ωB97M-V//r2SCAN+rVV10 predicts that the reaction HfH* + F* + H2(g) → HfH2* + HF(g) at a top Hf atom (originally bonded to 6 F) on ($\bar{1}$11) surface of HfF$_{4}$ (cell area 1.78 nm²) (remark: not checked against measurements) has a reaction energy ΔE for taking up the ligand of 2.11 eV.
r2SCAN+rVV10 on rescaled rev-vdW-DF2 geometries gives the Ga_Si defect 1.9 Å beneath the Co/Si-terminated (110) surface of CoSi$_{2}$ (remark: the same calculation in rev-vdW-DF2 missed its lab check on pure metals) a substitution energy of Ga for Si (Ga referenced to gas-phase GaH$_{3}$ minus 3/2 H$_{2}$, Si to solid Si) of -0.83 eV and an E$_{segr}$ from a like site at 3.8 Å depth to this site (negative if exothermic) of 0.05 eV.
DFT-PBEsol predicts that Hf-doped wurtzite AlN with Hf on 6.25% of cation sites and charge-compensating vacancies on 2.08% of cation sites (uniform switching path through layered-hexagonal, (0001) film, ε$_{biax}$ = +3%, one quasirandom Al$_{44}$Hf$_{3}$N$_{48}$ cell) (remark: the same calculation in r2SCAN+rVV10 missed its lab check; real films switch at far lower fields) has an intrinsic coercive field for forward switching, from the steepest slope of the energy path of 14.0 MV/cm and an E$_{c}$ (intrinsic, max. path slope, backward) of 14.1 MV/cm.
r2SCAN+rVV10 gives a surface O atom (bonded to 3 Y, and to Al of the adsorbate; 0.3 Å below the adsorbate-free surface's top heavy atom) beside the adsorbed product of the step O-H* + AlMe3 → O-AlMe2* + CH4 on (111) facet of Y$_{2}$O$_{3}$ in the bixbyite structure, hydroxylated to 3.1 bridging OH per nm² (surface coverage 0.52 nm⁻²) (remark: the product may have lower forms) a smallest bonded O–Y distance of 2.27 Å, a length of the longest oxygen–yttrium bond of 2.42 Å and a d(O–Al_ads) of 1.79 Å.
DFT-r2SCAN predicts that Ir migration by the vacancy mechanism in ZrC (Fm-3m) (on Zr's site, paired with a vacancy of Zr) has a Q$_{Bader}$(Ir), lowest-energy state of -0.15 e, a magnetic moment of the iridium atom in the minimum-energy configuration of 0 μB, a defect-induced volume change upon relaxation, lowest-energy state of -8.8 Å^3 and a shortest Ir-C distance in the lowest-energy state of 2.11 Å.
DFT-r2SCAN gives the (10$\bar{1}$0) facet of Si (P6$_{3}$/mmc, #194) (hexagonal-diamond structure, 19.9 Å slab, relaxed in the 1×1 cell, cut between atomic planes 2.21 Å apart, for the Si atom 0.53 Å below the outermost atom) an atomic displacement along the outward surface normal from the bulk-truncated position of -0.46 Å, an in-plane displacement from the bulk position of 0.26 Å, a Bader charge of -0.51 e and a nearest-neighbor Si-Si distance of 2.222 Å.
r2SCAN-D4//ωB97X-D3(BJ) predicts that the product complex of the gas-phase protolysis Mo(CH2CHCH2)Cp(CO)2 + H2O2 → Mo(OOH)Cp(CO)2 + CH3CHCH2 (S = 0) (remark: not checked against measurements) has a relative enthalpy at 298 K (vs. separated reactants) of -31.6 kJ/mol.
r2SCAN+rVV10 gives the reaction Ga-O + CH3OH → Ga-OCH3 + H-O of one molecule with one Ga-O bond in amorphous InGaZnO4 (at one 1.91 Å bond picked for a low transition state, with the attacked Ga bonded to 5 O, and the leaving O to 2 Ga and 1 In at angles of 104° and 105° to the bond) (remark: barely checked against measurements; a learned potential made the glass; other bonds change too; probably about 0.2 eV too low, to judge by coupled cluster on molecules; the search is unsure in glasses with a metal; includes the molecule's move from another atom, where it may react more easily) an E$_{act}$ with respect to the molecule's most favorable state next to the bond of 0.20 eV.